* cubic perovskite strontium zirconium trioxide: PBEsol transverse speed of sound in a polycrystal 4.204 km/s, elastic Debye temperature 575.9 K
* ditantalum pentoxide (Ta2O5) (Cmmm, no. 65), (001) plane strained biaxially by +2.25%: PET-MAD-S 1.6 (machine-learned potential) energy relative to the unstrained cell 22.18 meV/atom, mean in-plane stress, positive in tension 10.95 GPa